compound	symmetry	system	functional	remark	specific surface energy [J/m^2]
rhodium tantalum oxide RhTaO4	I4_1md, no. 109	(110) facet, 7.1-Å-thick slab	LDA	doubtful: it includes the strain energy of another functional's geometry	1.8
Ti2CN	Pmmn, no. 59	(010) facet, 4.2-Å-thick slab	PBEsol	-	1.8
L12 LaTl3	Pm-3m	(111) surface, 11.1 Å film	PBE	doubtful: it includes the strain energy of another functional's geometry	0.5
vacancy-ordered double perovskite Cs2TeCl6	-	(111) facet, 18.1-Å-thick slab	MACE-MPA-0 (machine-learned potential)	-	0.1
β-Ga2Se3	Cc	(010) surface, 5.8 Å film	PBEsol	-	0.4
B2 NiAl	-	(110) facet, 12.3-Å-thick slab	revPBE	doubtful: it includes the strain energy of another functional's geometry	1.5
fluorite-type CoSi2	Fm-3m	(111) surface, 9.2 Å film	PET-OMat-S (machine-learned potential)	-	1.3
RuCo2	C2/m	(001) surface, 11.4 Å film	SevenNet-l3i5 (machine-learned potential)	-	3.3
In2CTe	R3m, no. 160	(11-20) facet, 6.0-Å-thick slab	PBE+D3(BJ)	doubtful: it includes the strain energy of another functional's geometry	0.7
Mn-Au compound Mn2Au5	C2/m, no. 12	(100) facet, 4.5-Å-thick slab	LDA	doubtful: it includes the strain energy of another functional's geometry	2.0
tantalum vanadium oxide TaVO5	P2_1/m, no. 11	(010) facet, 3.7-Å-thick slab	vdW-DF-cx	doubtful: it includes the strain energy of another functional's geometry	0.7
ordered AlP0.8As0.2	I-4, no. 82	(100) facet, 4.4-Å-thick slab	LDA	doubtful: it includes the strain energy of another functional's geometry	1.3
ordered Ga0.75Al0.25As0.5Sb0.5	P3m1, no. 156	(11-20) facet, 8.4-Å-thick slab	PBE	-	0.4
Gd-Pd compound GdPd3	Pm-3m, no. 221	(111) facet, 7.1-Å-thick slab	MACE-MPA-0 (machine-learned potential)	-	1.3
Hf2TiN3	I4/mmm	(110) surface, 4.5 Å film	PBE	-	1.4
rocksalt ZrN	Fm-3m, no. 225	(110) facet, 6.4-Å-thick slab	AM05	doubtful: it includes the strain energy of another functional's geometry	3.0
Ga3PAsSb	Cm, no. 8	(010) facet, 6.2-Å-thick slab	PBEsol	doubtful: it includes the strain energy of another functional's geometry	0.7
chalcopyrite CdSnP2	I-42d	(110) surface, 6.3 Å film	MACE-MPA-0 (machine-learned potential)	-	0.5
lanthanum copper silicide LaCu2Si2	I4/mmm, no. 139	(100) facet, 6.2-Å-thick slab	PBEsol	-	1.6
Li-Cd compound LiCd	Fd-3m, no. 227	(111) facet, 11.2-Å-thick slab	PET-OMAD-S (machine-learned potential)	-	0.7
L12 WCo3	-	(111) facet, 4.1-Å-thick slab	PBE	-	2.5
ordered Sc0.75Al0.25N	C2/m, no. 12	(010) facet, 7.7-Å-thick slab	PBEsol	-	2.9
HfSiS	P4/nmm	(100) surface, 5.3 Å film	PET-OMat-S (machine-learned potential)	-	1.7
Ag2Cd	Immm	(001) surface, 9.0 Å film	PBEsol	doubtful: it includes the strain energy of another functional's geometry	1.1
ordered In0.6Ga0.4As	Imm2, no. 44	(100) facet, 4.2-Å-thick slab	PBEsol	-	0.5
Au3In	Pmmn	(100) surface, 9.4 Å film	PBE	doubtful: it includes the strain energy of another functional's geometry	0.7
ordered HgSe0.5Te0.5	R3m, no. 160	(11-20) facet, 6.7-Å-thick slab	PBEsol	-	0.2
GaAlPSb	R3m	(11-20) surface, 8.3 Å film	PBE	-	0.5
Y-Pd-Pb compound Y2Pd2Pb	P4/mbm, no. 127	(100) facet, 7.7-Å-thick slab	r²SCAN	-	1.2
ordered In0.5Ga0.5P0.5As0.5	P3m1, no. 156	(11-20) facet, 6.1-Å-thick slab	PBE+D4	doubtful: it includes the strain energy of another functional's geometry	0.7
wurtzite InSb	-	(10-10) facet, 4.0-Å-thick slab	PBE	-	0.3
titanium vanadium oxide TiVO4	I-4m2, no. 119	(100) facet, 3.7-Å-thick slab	CHGNet 0.3.0 (machine-learned potential)	-	0.4